Simulation summary

## amorphous In-Ga-Zn oxide (In:Ga:Zn = 1:2:1), Zn atom (bonded to 4 O; 3.11 Å from the defect) at interstitial H (charge -1; as a hydroxyl; nearest metals Ga at 2.5 Å, In at 2.7 Å, In at 3.0 Å, Ga at 3.1 Å and Zn at 3.1 Å)
r2SCAN results
remark: such values missed their lab check; a learned potential made the glass; it may ionize in a larger cell; metals trap two of the electrons, and in HSE06 such forms are almost never as stable as charge +1
⁶⁷Zn quadrupolar coupling constant C_Q: -22.1 MHz
EFG asymmetry parameter η: 0.53

## CH3CH(CH3)OH(ads) → CH3C(CH3)OH(ads) + H(ads) on Ru(0001) with 1.3 nm⁻² of preadsorbed hexafluoroacetylacetonate, 1.59 nm² cell, hfac: hexafluoroacetylacetonate
rev-vdW-DF2 results
length of the breaking C-H bond in the transition state: 1.53 Å
imaginary frequency of the transition state (magnitude, rigid slab): 810 cm⁻¹
net atomic Bader charges summed over the adsorbate in the transition state: 0.05 e
E_ZPE(TS) − E_ZPE(IS): -0.17 eV